Simulation summary

1. RuCoCuAl (space group P4mm): DFT-r2SCAN net magnetic moment 0.55 μB/atom
2. LaCuSi (space group P6_3/mmc): DFT-HSE06 computed band gap 0.00 eV
3. LaGdTa2O8 (space group P2), 1 + 1 superlattice: DFT-r2SCAN net magnetic moment 0.58 μB/atom
4. TaMoVCrC2 (space group Pm), 1 + 1 superlattice: DFT-r2SCAN formation energy -0.33 eV/atom